First-principles data

formula  space group  method  remark  total magnetic moment per atom [μB per atom]
I2O5  Cm  r²SCAN  -  0.00
EuS2  I4/mcm  r²SCAN  the magnetic order is undecided  2.33
SrNb2O6  R3  r²SCAN  -  0.00
Sc2AlO  P63/mmc  r²SCAN  -  0.00
ScCuBe2  Cmcm  r²SCAN  -  0.00
CsRbP2H4  Pm  HSE  -  0.00
Li3PO2S2  Pc  r2SCAN+rVV10  -  0.00
NaSbS2  Cc  r²SCAN  -  0.00
KAg3Nb4O12  Pm  r²SCAN  -  0.00
Sr2AgO3  Immm  r2SCAN+rVV10  -  0.00
KBaBi2O6  Fm-3m  r²SCAN  -  0.00
TlBiTe2  R-3m  rev-vdW-DF2  -  0.00
FeNiCuGe  Pmmm  r²SCAN  -  0.00
PdCuSn2  P-3m1  r²SCAN  -  0.00
Pt2O3F2  C2/m  r²SCAN  the magnetic order is undecided  0.05
LiFeAl2  Fm-3m  r²SCAN  -  0.00